TlPb (R-3m), (11-20) surface, 5.1 Å film
functional: DFT (LDA)
near-Fermi-level density of states (DOS, window half-width ≈ 0.2 eV): 0.544 states/eV per atom